HSE06 ΔSCF predicts that a Si atom (bonded to 4 O at 1.53 to 1.70 Å; 1.5 Å from the defect's centre; 4.0 Å into the amorphous SiO2 from the interface) at an O dangling bond (backed by one Si) (charge -1; 5.5 Å into the amorphous SiO2 from the interface) in a stack of SiO2 on Si(001) under 1.5% biaxial tension (remark: atoms' shifts narrowly missed their lab check; one small model of the interface; the frozen core made Si's shifts 12% too large in test molecules; includes this model's interface dipole) has a binding-energy shift of the Si 2p photoemission line from its mean position in the defect-free Si interior of 1.07 eV.